First-principles data

| compound | case | method | remark | Al 2p binding energy relative to the Fermi level, calibrated to one measured line [eV] |
|---|---|---|---|---|
| monoclinic HfO₂(001) slab confined between the (001) faces of two Ti₃AlC electrodes | Al atom (bonded to 8 Ti at 2.66 to 2.78 Å and 1 La at 3.31 Å; bonded to the added La; 0.4 Å into the electrode from the electrode's outer plane) at La on Hf's site (2.8 Å into the monoclinic HfO2(001) from the electrode's outer plane) in a stack | r2SCAN ΔSCF | atoms' shifts narrowly missed their lab check; one small model of the interface; the stack's own moments are left out | 71.41 |